Ru3Ir (P63/mmc), (0001) surface by r2SCAN => specific surface energy 2.83 J/m^2
orthorhombic CaCdNb2O7 (Ima2), (110) surface by PBEsol (remark: may be polar) => specific surface energy 1.17 J/m^2
AgCdBeAlS4 (I-4), (102) surface by r²SCAN+rVV10 => specific surface energy 0.72 J/m^2
rhombohedral Al2SiS2 (R-3m), (11-23) surface by r²SCAN+D4 => specific surface energy 1.00 J/m^2
orthorhombic Ta3Ni4Be2Si2 (Immm), (110) surface, no spin by r2SCAN => specific surface energy 2.55 J/m^2
tetragonal CsLaTe4 (P4/nbm), (001) surface by r²SCAN+rVV10 (remark: may be polar) => specific surface energy 0.63 J/m^2
Ti2Mo2GeC3 (P63/mmc), (0001) surface by r2SCAN => specific surface energy 1.80 J/m^2
orthorhombic MoRe2B (Cmcm), (010) surface by r2SCAN => specific surface energy 2.96 J/m^2
PbInTeI (C2/m), (001) surface by r²SCAN+rVV10 => specific surface energy 0.24 J/m^2
TlSr2Cl5 (P21/c), (110) surface by r²SCAN+rVV10 => specific surface energy 0.37 J/m^2
tetragonal KGaSe2 (I4/mcm), (211) surface by r2SCAN => specific surface energy 0.29 J/m^2
SiB4O8 (I-4), (100) surface by r2SCAN => specific surface energy 0.36 J/m^2
orthorhombic Sr2ZnO3 (Immm), (211) surface by r2SCAN => specific surface energy 1.00 J/m^2
tetragonal Ba2Zn2As2O (P-4m2), (112) surface by r²SCAN+rVV10 => specific surface energy 0.72 J/m^2
tetragonal ThCu2Ge2 (I4/mmm), (112) surface by r2SCAN => specific surface energy 1.25 J/m^2
NaBaScWO6 (F-43m), (210) surface by r2SCAN => specific surface energy 1.23 J/m^2